DFT results

hexagonal Sc3AlN2 [#194] was studied in Boltzmann equation in r2SCAN, where its wave-like tunneling fraction of the lattice thermal conductivity at 300 K from the Boltzmann transport equation with r2SCAN equals 2.00 % and its mean phonon Γ/ω (r2SCAN, 300 K) equals 2.1 %.